At the HISS+SOC level, C substituting for Ge (site 3 of 5) in Ge5Si11 in P3m1 (1 in 20) shows a theoretical maximum bandgap in the neighbourhood of the Fermi energy of 0.622 eV and a theoretical E_LUMO − E_HOMO of 0.622 eV.
At the HISS level, a neutral scandium vacancy (4-fold site) in scandium iodide Sc2I3 in C2/m (30-atom cell) shows a theoretical maximum bandgap in the neighbourhood of the Fermi energy of 0.668 eV, a theoretical E_LUMO − E_HOMO of 0.668 eV, a M_tot per cell of 3 Bohr magnetons and a highest spin magnetic moment among all atomic sites of 0.341 Bohr magnetons.
According to HSE06, the barium lanthanum silver sulfide BaLaAgS3 in C2/m has a theoretical maximum bandgap in the neighbourhood of the Fermi energy of 2.084 eV and a theoretical E_LUMO − E_HOMO of 2.084 eV.
According to PBE0, a neutral U vacancy in Cs2UO4 in Cmmm (28-atom cell) (remark: doubtful) has a theoretical maximum bandgap in the neighbourhood of the Fermi energy of 2.126 eV.